First-principles data

## LuRhGe (Pnma)
r2SCAN results
calculated band gap: 0.00 eV

## Ca2CuAg (Amm2)
PBEsol results
bulk elastic modulus: 41 GPa

## V5AlC2 (Immm), (015) surface plane
r2SCAN results
workfunction: 3.75 eV

## BaO2·8H2O (C2/c)
r2SCAN results
average volume per atom: 8.7 Å^3/atom